Simulation summary

DFT-r2SCAN run on Sc3CuGa2 (P-3m1, No. 164) finished: formation energy = -0.54 eV per atom
r2SCAN+rVV10 run on NaLi2SbBr6 (R3, No. 146), 121Sb Mössbauer spectrum finished: isomer shift against InSb (Sb) = -9.67 mm/s, quadrupole coupling (Sb) = 0.57 mm/s, field gradient Vzz (Sb) = -1.30 ×10²¹ V/m², field gradient's asymmetry (Sb) = 0.00
r2SCAN+U run on Ba2VO4 (Pnma) finished: density = 5.39 g/cm³
DFT-r2SCAN run on LiAcTh2N4 (Cmcm, No. 63) finished: mean electron effective mass = 0.65 electron masses
DFT-r2SCAN run on La4Ir2Sn (Cmcm, No. 63) finished: reflectance (450 nm) = 47 %, reflectance (550 nm) = 49 %, reflectance (633 nm) = 47 %, reflectance (650 nm) = 48 %
r2SCAN+U+rVV10 run on cesium nickel chloride (P63/mmc, No. 194) finished: quadrupole coupling size (Ni) = 0.725 MHz, highest NQR line (Ni) = 0.362 MHz, field gradient Vzz (Cl) = -8.49 ×10²¹ V/m², field gradient's asymmetry (Cl) = 0.44, quadrupole coupling size (Cl) = 16.8 MHz, highest NQR line (Cl) = 8.66 MHz
r2SCAN+rVV10 run on C12H16F6N2O4V2 (P-1) finished: elastic constant (C45) = 0.1 GPa, elastic constant (C46) = -2.4 GPa, elastic constant (C56) = -2.0 GPa
DFT-HSE06 run on Bi2CuAlS5 (Cmc21, No. 36) finished: theoretical band gap = 1.65 eV